Zr4RhPdP2 (space group Pm) | PET-OMat-S (machine-learned potential) | Hill-averaged shear modulus GH: 55.27 GPa | Hill Young's modulus EH: 147.0 GPa | ν (Hill average): 0.330 | polycrystalline longitudinal sound velocity: 5.462 km/s | polycrystalline shear wave velocity: 2.754 km/s | Debye temperature ΘD from the average sound velocity: 350.0 K
monoclinic Au3In4 (space group C2/m, #12) | SevenNet-0 (machine-learned potential) | E_f: -0.24 eV/atom